First-principles data

[DD-PBE0 on HSE06 geometries] monoclinic zirconia in P21/c, monoclinic, substitutional tin on the zirconium site (Sn_Zr), charge -1, spin 1/2, about C1 symmetry, nucleus: Zr with 7 O at 2.07 to 2.27 Å, 3.52 Å from the atom with the most spin (remark: this charge is never the stable one; the isotropic part is numerically unsure by about 3 MHz; the isotropic part lacks core polarization): isotropic hyperfine parameter a for zirconium-91 = 4.34 MHz
[HSE06] HfZrO4 in Pc, Y on Hf's site, polar orthorhombic phase, Hf and Zr in alternate (001) planes, charge 0, spin 1/2, about C1 symmetry, nucleus: Zr with 7 O at 2.05 to 2.23 Å, 3.16 Å from the atom with the most spin (remark: a lower, rearranged state exists; the defect's images may have set the spin's place; the isotropic part is numerically unsure by about 3 MHz; the isotropic part lacks core polarization): isotropic hyperfine parameter a for zirconium-91 = 3.50 MHz